First-principles data

| Formula | Theory | Result |
|---|---|---|
| Ga for Si in the film (site 1, with 4 Ti and 3 Si as neighbours) at a contact of amorphous Ti0.50Si0.50 on Si, sample 3 | HSE06 with spin–orbit coupling | segregation energy relative to the bulk -1.14 eV; ΔΦBn 0.041 eV |
| Σ3(112) grain boundary in Mo with O at interstitial site 2 | r2SCAN (VASP, on a learned potential's structure, coarse mesh) | per-defect segregation energy -1.75 eV; γGB -1.55 J m-2 |
| substitutional Sn on Si site 2 (4 Si neighbors) in layer 4 of the a-Ti0.33(Si,Ge)0.67/Si0.5Ge0.5 contact (sample 3) | r2SCAN (VASP, relaxed, k points: 4, spin orbit: False) | segregation energy relative to the bulk 0.15 eV; ΔΦBn -0.025 eV; volume increase due to the dopant 7.65 Å^3 |
| Σ5(310) CSL boundary in Cu decorated with S at interstice no. 1 | r2SCAN (our DFT code, on a learned potential's structure, mesh ang: 32) | per-defect segregation energy -0.73 eV |
| the insertion of AlH into H3CH2Si-SH | CCSD(T) at the basis limit | prereactive complex binding energy 30.10 kJ/mol; barrier to insertion 40.70 kJ/mol; product energy relative to separated reactants -169.37 kJ/mol |
| HOH2Si-NH2 bond activation by insertion of SiHCl | CCSD(T) at the basis limit | prereactive complex binding energy 90.64 kJ/mol; barrier to insertion -27.15 kJ/mol; product energy relative to separated reactants -172.15 kJ/mol |
| a Σ9(114) grain boundary in Cu with O for its tight atom | LDA (SIESTA, on a learned potential's structure, single-ζ, mesh ang: 28, transmission mesh ang: 130) | GB resistance-area product (RA) 0.507 fΩ m² |
| monolayer Pd/Rh(111) surface with adsorbed oxygen | BEEF-vdW (Quantum ESPRESSO, free layers: 2, k points: 12, layers: 4) | adsorption energy of atomic oxygen at 1/4 monolayer coverage -0.81 eV; oxygen adsorption energy for the coverage step from 1/4 to 1/2 ML -0.09 eV |
| O2 on Mo(1 ML)/W(110) with 1/2 ML O* | the mean of r2SCAN and BEEF-vdW | E_act (O2 diss.) 0.00 eV; O2 adsorption energy (dissociative) -6.96 eV; work function Φ before O2 reaches the surface 5.30 eV |
| oxygen on a monolayer of Pt on Ir(111), after 1 L of O2 at 450 K | kinetic Monte Carlo on the mean of r2SCAN and BEEF-vdW | O* coverage 0.00 ML |
| Σ27(115) iridium grain boundary (second variant) with hydrogen replacing the host atom at the small-volume site | r2SCAN (our DFT code, on a learned potential's structure, mesh ang: 32, spin orbit: True) | per-defect segregation energy -0.62 eV; γGB 1.27 J m-2 |
| P_Si at the a-Ti0.50(Si,Ge)0.50/Si0.5Ge0.5 contact (wide sample 4, layer 5, site 3, nearest neighbors: 4 Si) | HSE06 (VASP, unrelaxed) | segregation energy relative to the bulk -0.56 eV; ΔΦBn -0.404 eV |
| As diffusion hop via O-Ge-O, with Ge on the Si⁴⁺ site, in SiO2/Si(001) interface model A (around site 28, ∠Si-O-Si = 148° and 148°) | DFT-HSE06 | activation barrier Ea for the diffusion jump 0.9 eV |
| oxygen on Ir(111), after 100 L of O2 at 300 K | kinetic Monte Carlo on PET-MAD (a learned potential) | O* coverage 0.67 ML |
| O on a monolayer Re skin over a Cu interlayer on Re(0001) | r2SCAN (VASP) | adsorption energy of atomic oxygen at 1/4 monolayer coverage -3.77 eV; O–surface stretching frequency at 1/4 ML 540 cm^-1 |
| atomic oxygen on the Ta(110) surface following a 300 L O2 exposure at 600 K | BEEF-vdW (VASP) | ΔE_ads for the last O atoms to adsorb -3.61 eV; E_ads,avg(O) -4.32 eV |
| Σ19(116) boundary in molybdenum with sulfur occupying interstitial position 1 | DFT-r2SCAN | GB excess volume 0.612 Å; GB resistance-area product (RA) 1.172 fΩ m² |
| Se_Si at the a-Ti0.50(Si,Ge)0.50/Si0.5Ge0.5 contact (wide sample 5, layer 5, site 4, nearest neighbors: 4 Si) | HSE06 (VASP, unrelaxed) | segregation energy relative to the bulk -0.77 eV; ΔΦBn -0.794 eV |
| oxygen on Cu(111) at +3% strain | the mean of r2SCAN and BEEF-vdW | adsorption energy of atomic oxygen at 1/4 monolayer coverage -1.69 eV; oxygen adsorption energy for the coverage step from 1/4 to 1/2 ML -0.48 eV; adsorption energy of oxygen on increasing the coverage from 1/2 to 1 ML 1.13 eV; change in surface work function upon adsorption of 1/4 ML 1 eV; O–surface stretching frequency at 1/4 ML 427 cm^-1; energy of surface–subsurface layer interchange in the presence of chemisorbed O 0.00 eV/atom |
| O2 on a monolayer of Ru on Re(0001), with oxygen at 1/4 ML | HSE06 (VASP, spin orbit: False) | E_act (O2 diss.) 0.13 eV; O2 adsorption energy (dissociative) -3.54 eV; work function Φ before O2 reaches the surface 5.17 eV |
| H2FSi-OSiH3 | ωB97M-V (PySCF, basis: jul-cc-pV(5+d)Z) | reaction energy with an F atom -0.928 eV |
| atomic oxygen on the Co(0001) surface | BEEF-vdW (Quantum ESPRESSO, free layers: 2, k points: 12, layers: 4) | adsorption energy of atomic oxygen at 1/4 monolayer coverage -2.51 eV |
| As_Ge substitutional defect with 3 Ti, 2 Ge and 1 Si neighbours in the a-Ti0.33(Si,Ge)0.67 contact layer on Si0.5Ge0.5 (site 5 of sample 4) | r2SCAN (VASP, relaxed) | segregation energy relative to the bulk -1.19 eV; ΔΦBn -0.062 eV; volume increase due to the dopant -0.636 Å^3 |
| Sb substituting for Si in plane 2 (site 1, 4 Si neighbors) at the a-Ti0.50Si0.50/Si interface, sample 15 | a tunnelling model on HSE06 with spin–orbit coupling | log10 of the specific contact resistance in Ω cm² -9.21 |